First-principles data

Calculations on famatinite-type InGa3N4 with DFT (r2SCAN) yield a density of 6.40 g/cm³, an energy above competing phases of 38 meV/atom and a cohesive energy of 4.24 eV/atom.